First-principles data

DFT (r2SCAN) run on Cu3S2 in No. 155 finished: largest atom-resolved magnetic moment = 0.17 Bohr magnetons, μ_0M_s = 0.13 T, absolute DOS spin polarization at EF = 44 %, energy advantage of parallel spin alignment over the best alternative arrangement = 9 meV per magnetic atom
DFT (r2SCAN) run on Sc2CoSi2 in No. 12 (remark: the magnetic order is undecided) finished: largest atom-resolved magnetic moment = 0.70 Bohr magnetons, μ_0M_s = 0.06 T, absolute DOS spin polarization at EF = 36 %, energy advantage of parallel spin alignment over the best alternative arrangement = -2 meV per magnetic atom
r2SCAN+rVV10 run on HfNb12Se25 in No. 6 (remark: the magnetic order is undecided) finished: largest atom-resolved magnetic moment = 0.57 Bohr magnetons, μ_0M_s = 0.08 T, absolute DOS spin polarization at EF = 34 %, energy advantage of parallel spin alignment over the best alternative arrangement = 1 meV per magnetic atom
DFT (r2SCAN) run on Y2Co2NiSi in Cmcm finished: largest atom-resolved magnetic moment = 1.38 Bohr magnetons, μ_0M_s = 0.00 T, absolute DOS spin polarization at EF = 0.00 %, energy advantage of parallel spin alignment over the best alternative arrangement = -19 meV per magnetic atom
DFT (r2SCAN) run on CaFe2AsN in No. 63 finished: largest atom-resolved magnetic moment = 2.48 Bohr magnetons, μ_0M_s = 0.00 T, absolute DOS spin polarization at EF = 0.00 %, energy advantage of parallel spin alignment over the best alternative arrangement = -365 meV per magnetic atom
r2SCAN+rVV10 run on CuIn2Al2F15 in No. 2 finished: largest atom-resolved magnetic moment = 1.17 Bohr magnetons, μ_0M_s = 0.00 T, energy advantage of parallel spin alignment over the best alternative arrangement = -122 meV per magnetic atom
DFT (r2SCAN) run on Ta3V10S25 in P-3m1 finished: largest atom-resolved magnetic moment = 1.73 Bohr magnetons, μ_0M_s = 0.19 T, absolute DOS spin polarization at EF = 100 %, energy advantage of parallel spin alignment over the best alternative arrangement = -21 meV per magnetic atom
DFT (r2SCAN) run on CsSrMnCrN4 in No. 11 finished: largest atom-resolved magnetic moment = 1.48 Bohr magnetons, μ_0M_s = 0.00 T, energy advantage of parallel spin alignment over the best alternative arrangement = -81 meV per magnetic atom
r2SCAN+rVV10 run on Ba2VSe4 in P21/m (remark: the magnetic order is undecided) finished: largest atom-resolved magnetic moment = 0.96 Bohr magnetons, μ_0M_s = 0.00 T, energy advantage of parallel spin alignment over the best alternative arrangement = -1 meV per magnetic atom
DFT (r2SCAN) run on Sc2SnO in No. 62 finished: largest atom-resolved magnetic moment = 0.19 Bohr magnetons, μ_0M_s = 0.05 T, absolute DOS spin polarization at EF = 58 %
DFT (r2SCAN) run on Cr2GeO6 in No. 65 (remark: the magnetic order is undecided) finished: largest atom-resolved magnetic moment = 1.82 Bohr magnetons, μ_0M_s = 0.55 T, absolute DOS spin polarization at EF = 100 %, energy advantage of parallel spin alignment over the best alternative arrangement = 0.0 meV per magnetic atom
r2SCAN+U run on spinel manganous ferrite finished: largest atom-resolved magnetic moment = 3.99 Bohr magnetons, μ_0M_s = 0.75 T, energy advantage of parallel spin alignment over the best alternative arrangement = -170 meV per magnetic atom; vs lab value: ordered moment 4.6 μB (spinel, powder, for Mn, 4.2 K, mean over tetrahedral A site, about 81% Mn, rest Fe, neutron diffraction), saturation magnetisation 0.48 T (spinel, 293 K)